Calculated properties

The reaction Si-O + HBr → Si-Br + H-O of one molecule with one Si-O bond in porous organosilicate glass (SiCOH) with two methyl groups to three Si (modelled as Si27C18O45H54) (at one 1.64 Å bond picked for a low transition state, with the attacked Si bonded to 3 O and 1 C, and the leaving O to 2 Si at an angle of 133° to the bond, before the molecule comes) was studied in r²SCAN+rVV10 (remark: the glass is a bond-switching model), where its net atomic charge on the attacked Si (Bader) equals 3.16 e and its net Bader charge on the departing O equals -1.64 e.

The reaction Si-CH3 + H2O → Si-OH + CH4 of one molecule with one Si-CH3 bond in hydrogenated amorphous silicon carbonitride (SiCN:H) with 39% H (modelled as Si36N22C28H54) (at one 1.87 Å bond picked as typical, with the attacked Si bonded to 2 N and 2 C, and the leaving C to 3 H and 1 Si at angles of 110°, 111° and 113° to the bond, in the product) was studied in r²SCAN+rVV10 (remark: the glass is a bond-switching model), where its net atomic charge on the attacked Si (Bader) equals 3.05 e and its QTAIM charge of the molecule's O atom equals -1.44 e.

The reaction Si-CH3 + HCl → Si-Cl + CH4 of one molecule with one Si-CH3 bond in Si₄₀C₄₄H₆₀ model of a-SiC:H at 42 at% H (at one 1.88 Å bond picked for a low transition state and as typical, with the attacked Si bonded to 4 C, and the leaving C to 3 H and 1 Si at angles of 106°, 108° and 120° to the bond, in the product) was studied in r²SCAN+rVV10 (remark: the glass is a bond-switching model), where its net atomic charge on the attacked Si (Bader) equals 2.80 e and its QTAIM charge of the molecule's Cl atom equals -0.77 e.

The reaction Si-O + H2 → Si-H + H-O of one molecule with one Si-O bond in amorphous phase of SiO₂ (TS, one representative site with initial d(Si–O) = 1.63 Å and ∠Si–O–Si = 128°, attacked Si neighbors 4 O, leaving O neighbors 2 Si) was studied in r²SCAN+rVV10 (remark: a learned potential made the glass), where its net atomic charge on the attacked Si (Bader) equals 3.20 e, its net Bader charge on the departing O equals -1.53 e, its net atomic charge of the molecule's attacking H from Bader analysis equals -0.59 e and its partial charge (Bader) on the transferred H equals 0.54 e.